Simulation summary

compound & system & method & remark & ¹⁷⁷Hf Fermi contact hyperfine interaction [MHz] & ¹⁷⁷Hf anisotropic hyperfine parameter b (A∥ = a + 2b) [MHz] \\
\hline
monoclinic hafnium oxide & Hf-site W next to Hf-site Sc, charge 0, spin 1/2, about C1 symmetry, nucleus: Hf with 7 O at 2.04 to 2.29 Å, 3.39 Å from the atom with the most spin & HSE06 & hardly checked against measurements for such a metal; the isotropic part lacks core polarization & 6.43 & 0.73 \\